First-principles data

crystal  space group  theory  remark  formation enthalpy [eV per atom]
Au5CuSn6  P-31m  HSE06  doubtful: it includes the strain energy of another functional's geometry  -0.11
antiperovskite Ca₃SnO  -  AM05  -  -1.72
BaAgAuF₁₂  Pmm2  r²SCAN+D4  doubtful: it includes the strain energy of another functional's geometry  -1.61
Cd₅SSe₃Te  R3m  PBEsol+D3  doubtful: it includes the strain energy of another functional's geometry  -0.48
RhGaSb  F-43m  PBEsol  -  -0.44
BaMgAl₂Si  Imm2  SCAN+rVV10  doubtful: it includes the strain energy of another functional's geometry  -0.30
Cd₄HgSeTe₄  P1  PET-MAD-S 1.6 (machine-learned potential)  -  -0.53
V4ZnC2S  P-6m2  PBEsol  -  -0.65
Y₃Ga₂SnGe  Cm  PET-OMat-S (machine-learned potential)  -  -0.72
AuGaSe₂  P4₂/m  r²SCAN+SOC  doubtful: it includes the strain energy of another functional's geometry  -0.42
Y₃NiGa₃Sn₂  P6̄2m  SevenNet-0 (machine-learned potential)  -  -0.64
BePb₃S₄  P4̄3m  HSE06  doubtful: it includes the strain energy of another functional's geometry  -0.40
BaBi₂O₄  R3̄m  PBEsol  doubtful: it includes the strain energy of another functional's geometry  -1.63
Sn₂SbTe₃Se  C2  PBEsol  -  -0.16
VFe₂PdPt₅  Fmm2  r2SCAN  doubtful  -0.41
Nb₄CoNi₅Al₂  Amm2  r²SCAN+rVV10  -  -0.33